When YFeSi (Pnma) is calculated with DFT-r2SCAN, the net magnetic moment μ is 0.0 μB per atom.